{"compound": "clean NiAl(110)", "system": "Cl atom (bonded to P; one of 3 alike) of intact adsorbed PCl3, adsorbed at an areal density of 1.08/nm²", "method": "r2SCAN ΔSCF on r2SCAN+rVV10 geometries", "remark": "not checked against measurements; at best metastable, as a reacted form is lower", "core-level Cl 2p3/2 binding-energy shift (relative to Cl bonded to P in gaseous PCl3, after adding the adsorbate-free surface's work function) [eV]": -2.46, "initial-state part of the Cl 2p3/2 shift (relative to Cl bonded to P in gaseous PCl3, after adding the adsorbate-free surface's work function) [eV]": 0.29, "final-state (screening) part of the Cl 2p3/2 shift (relative to Cl bonded to P in gaseous PCl3, after adding the adsorbate-free surface's work function) [eV]": -2.75}
{"compound": "β-Si3N4", "space_group": "P63/m", "system": "As on Si's site, charge -2, spin 1/2, about C1 symmetry, nucleus: Si with 4 N at 1.64 to 1.78 Å, 3.54 Å from the atom with the most spin", "method": "r2SCAN on HSE06 geometries", "remark": "this charge is never the stable one; the isotropic part lacks core polarization", "isotropic ²⁹Si hyperfine coupling a [MHz]": 3.55, "axial ²⁹Si hyperfine coupling b (A∥ = a + 2b) [MHz]": -1.98}
{"compound": "amorphous 4:2:3 indium-gallium-zinc oxide", "system": "O atom (of a hydroxyl; neighbours In at 2.22 Å (which has 6 O), In at 2.29 Å (6 O), In at 2.36 Å (7 O); H at 0.971 Å; 0.97 Å from the defect) at interstitial H (charge +1; as a hydroxyl; nearest metals In at 2.7 Å, Ga at 2.7 Å, In at 2.8 Å, In at 2.8 Å and Ga at 3.2 Å)", "method": "r2SCAN with a full core hole", "remark": "such values missed their lab check; a learned potential made the glass", "shift of the onset of the O K-edge absorption (relative to the same atom without the defect) [eV]": 2.13, "shift of the centroid of the O K-edge absorption (relative to the same atom without the defect) [eV]": 0.93}
{"compound": "amorphous AlF3 (a-AlF3)", "system": "ligand transfer F* + AlCl(CH3)2 → CH3* + AlFCl(CH3), which hands CH3 to a top Al atom (originally bonded to 5 F), periodic surface cell, 1.39 nm² in area", "method": "r2SCAN+rVV10", "remark": "this method missed its lab check on barriers; a higher saddle may lie on the way; one site of one small amorphous model; the barrier may be largely the molecule's release from another site", "activation barrier (from the adsorbed state) [eV]": 1.35, "transition-state energy (relative to the separated reactants) [eV]": -0.78, "reverse barrier (from the adsorbed products) [eV]": 1.13, "overall barrier (largest rise from any state to a later one, desorption included) [eV]": 2.06}
{"compound": "yttrium on the nitrogen site in freestanding monolayer h-BN", "method": "HSE06", "most stable charge with Fermi level in mid gap [e]": 0.00, "highest stable charge [e]": 1, "lowest stable charge [e]": -1}
{"compound": "a single Rh adatom on Cu(110)", "method": "transition-state theory on r2SCAN+rVV10", "remark": "this method missed its lab check on barriers; the prefactor is assumed, and may be tenfold off", "rate per path of exchange with a surface atom (25 °C) [s⁻¹]": 1.7e+06, "rate per path of exchange with a surface atom (100 °C) [s⁻¹]": 3e+07, "rate per path of exchange with a surface atom (250 °C) [s⁻¹]": 7.6e+08, "rate per path of exchange with a surface atom (400 °C) [s⁻¹]": 4.5e+09}
{"compound": "amorphous InGaZnO4 of low density (5.24 g/cm³)", "system": "In atom (bonded to 5 O; 3.14 Å from the defect) at interstitial H (charge +1; as a hydroxyl; nearest metals In at 2.6 Å, In at 2.6 Å, In at 2.9 Å, Ga at 3.1 Å and In at 3.1 Å)", "method": "r²SCAN", "remark": "not checked against measurements; a learned potential made the glass; without the cell's charged background, about 0.2 eV higher per unit of positive charge; with the core hole its sign may differ", "initial-state In 1s binding-energy shift (relative to its element's mean in the defect-free film) [eV]": -0.12, "initial-state In 1s binding-energy shift (relative to the same atom without the defect) [eV]": 0.13}
{"compound": "amorphous hydrogenated silicon with 10 at.% hydrogen content (simulated as H12Si108)", "system": "one NH3 molecule, bottleneck of one supercell, 12-atom Si ring, centered 2.25 Å from the nearest atom of the pristine host, shortest guest–host distance 1.79 Å for H···H", "method": "transition-state theory on r2SCAN+rVV10", "remark": "not checked against measurements; a learned potential made the glass; bonds of the glass change; for the intact gas, which may also react with the glass; another electronic state may be lower; a lower path may be missing; uncertain by an order of magnitude or more; a real film may be far more permeable", "log10 of the permeability in mol/(m s Pa) (that cell's, dilute gas, 200 °C)": -44.5, "log10 of the permeability in mol/(m s Pa) (that cell's, dilute gas, 400 °C)": -35.9}
{"compound": "amorphous 2:1:1 indium-gallium-zinc oxide", "system": "In atom (bonded to 5 O; 3.84 Å from the defect) at an O vacancy holding one H (charge +1; as H on metal; the missing O was bonded to 2 In and 1 Ga; nearest metals In at 2.1 Å, In at 2.4 Å, Zn at 2.6 Å, Ga at 2.7 Å and Zn at 3.1 Å)", "method": "LAK on r2SCAN geometries", "remark": "such values missed their lab check, which had only other elements; a learned potential made the glass", "quadrupole coupling C_Q of ¹¹⁵In [MHz]": -278}
{"compound": "gas-phase reaction VO(NMe2)3 → VO(NMe2)2 + NMe2", "method": "ωB97M-V//PBE0-D3(BJ)", "remark": "not checked against measurements; unsure, as CCSD(T) disagrees", "bond dissociation enthalpy at 298 K [kJ/mol]": 259.4, "Gibbs energy of reaction at 298 K and 1 bar [kJ/mol]": 201, "Gibbs energy of reaction at 500 K and 1 bar [kJ/mol]": 161, "Gibbs energy of reaction at 700 K and 1 bar [kJ/mol]": 121}
{"compound": "free-standing α-Ga2O3(10-10) thin film (corundum, R-3c, 6 cation layers)", "system": "indices based on a 5.0 × 5.0 × 13.4 Å unit cell, bare surfaces", "method": "r2SCAN+rVV10", "remark": "not checked against measurements", "mean bond length of O bound to 2 cations (at the surface) [Å]": 1.82, "mean Bader charge of O bound to 2 cations (at the surface) [e]": -1.23, "mean bond length of O bound to 3 cations (at the surface) [Å]": 1.95, "mean Bader charge of O bound to 3 cations (at the surface) [e]": -1.23, "mean bond length of O bound to 4 cations (at the surface) [Å]": 1.97, "mean Bader charge of O bound to 4 cations (at the surface) [e]": -1.33}
{"compound": "hydroxylated monoclinic HfO2(-111), with 2.3 terminal OH and 2.3 bridging OH per nm²", "system": "band of the skeletal bend at C bonded to Mo and O (mixed with the skeletal bend at Mo bonded to five C and O; the 2nd highest in wavenumber of 3 such; one mode per cell) at the reacting site after the step Mo(CO)6 → Mo(CO)5* + CO, 1.3 nm² cell", "method": "rev-vdW-DF2", "remark": "not checked against measurements; the product may have lower forms", "infrared intensity (per cell, field normal to the surface) [km/mol]": 6.6}
{"compound": "gas-phase dissociative electron attachment e⁻ + SnF(dmamp) → Sn(dmamp)⁻ (rearranged) + F", "system": "dmamp: 1-dimethylamino-2-methyl-2-propoxo", "method": "PBE0-D3(BJ)//ωB97X-D3(BJ)", "remark": "not checked against measurements", "thermochemical threshold energy at 0 K [eV]": 4.85}
{"compound": "wurtzite-structure AlN containing 25 at.% calcium and 25 at.% germanium relative to total cations", "system": "0 GPa, Al24Ca12Ge12N48 quasirandom supercell, single configuration, one polar domain", "method": "LDA", "remark": "not checked against measurements", "elastic constant C11 [GPa]": 256, "elastic constant C12 [GPa]": 124, "elastic constant C13 [GPa]": 108, "elastic constant C33 [GPa]": 244, "elastic constant C44 [GPa]": 77}
{"compound": "α-quartz SiO2", "space_group": "P3221", "system": "C on Si's site next to Ge on Si's site, charge +1, spin 1/2, about C1 symmetry, nucleus: Ge with 4 O at 1.71 to 1.82 Å, part of the defect, 4.14 Å from the atom with the most spin", "method": "PBEsol on HSE06 geometries", "remark": "the isotropic part lacks core polarization", "isotropic ⁷³Ge hyperfine coupling a [MHz]": 0.20, "axial ⁷³Ge hyperfine coupling b (A∥ = a + 2b) [MHz]": -0.03}
{"compound": "the gas-phase reaction HfCpCl3 + SiF(OH)(OSiH3)2 → Hf(OSiF(OSiH3)2)CpCl2 + HCl", "system": "second reactant: a molecular model of a silanol beside a fluoride; surface modeled: silica", "method": "ωB97M-V//ωB97X-D3(BJ)", "remark": "not checked against measurements", "reaction enthalpy at 298 K [kJ/mol]": -10.3, "Gibbs energy of reaction at 100 °C and 1 bar [kJ/mol]": 12.8, "Gibbs energy of reaction at 200 °C and 1 bar [kJ/mol]": 19.8, "Gibbs energy of reaction at 300 °C and 1 bar [kJ/mol]": 26.9, "Gibbs energy of reaction at 400 °C and 1 bar [kJ/mol]": 34.0}
{"compound": "fcc rhodium (211) with a clean, smooth surface", "system": "primitive in-plane cell", "method": "r²SCAN", "relaxation of the top interlayer spacing (negative if it contracts) [%]": -8.1}
{"compound": "lutetium-doped wurtzite AlN (8.33% of cation sites)", "system": "(0001) film, -2% epitaxial strain, one Al44Lu4N48 SQS supercell", "method": "r2SCAN+rVV10", "mean Bader charge of Al [e]": 2.50, "mean Bader charge of Lu [e]": 1.92, "mean Bader charge of N [e]": -2.45}
{"compound": "isolated neutral Ca–Cd atom pair", "system": "lowest-energy state found, μ > 0 for Cd(δ+) polarity", "method": "scalar-relativistic r2SCAN", "dipole moment (1.2 Å apart) [D]": -6.30, "dipole moment (1.3 Å apart) [D]": -6.77, "dipole moment (1.4 Å apart) [D]": -7.07, "dipole moment (1.5 Å apart) [D]": -7.24, "dipole moment (1.6 Å apart) [D]": -7.36, "dipole moment (1.8 Å apart) [D]": -1.78}
{"compound": "rhodium silicide (RhSi)", "space_group": "Pnma", "system": "freestanding [010]-oriented nanowire, 0.58 nm in diameter,, 6 atoms per unit cell, composition Rh3Si3, T = 300 K, transport along the wire axis", "method": "PBEsol on rescaled r2SCAN geometries", "remark": "not checked against measurements", "ballistic conductance [G₀]": 1.99, "ballistic conductance per cross-sectional area [×10¹⁵ S/m²]": 0.586, "ratio to the bulk's ballistic conductance per area": 1.54, "ratio to the bulk's conductivity (at the same constant relaxation time)": 0.967}
{"compound": "V/N co-substituted rutile TiO2 (1 Ti-site V and 1 O-site N per 8 f.u.)", "system": "most stable of the configurations tested, unstressed, monoclinic Cm, axes as in ideal rutile with a ≤ b", "method": "LDA", "remark": "not checked against measurements; the cell is polar, so this may be a frozen ferroelectric's response; undoped rutile TiO2 comes out much too soft; includes local shifts around the defects", "ionic polarization from formal charges [μC/cm²]": 18.6}
{"compound": "monoclinic ZrO2", "space_group": "P21/c", "system": "Ir on Zr's site", "method": "r2SCAN with HSE06 band edges", "remark": "the carriers may be the host's own; a charge may not be stable", "highest stable charge [e]": 3}
{"compound": "gaseous Ni(CO)3(PMe3)⁻", "system": "doublet, anion of: tricarbonyl(trimethylphosphine)nickel", "method": "ωB97X-D3(BJ)", "remark": "the ion is at best metastable", "highest Hirshfeld spin population on one carbonyl ligand": 0.61, "Hirshfeld spin population on the trimethylphosphine ligand": 0.08}
{"compound": "acetone adsorbed on hydroxylated α-Al2O3(0001), with 15.3 bridging OH per nm²", "system": "adsorbed without dissociation, 0.73/nm²", "method": "RPBE-D3//r2SCAN+rVV10", "remark": "not checked against measurements", "adsorption energy (negative if bound) [eV]": -0.60}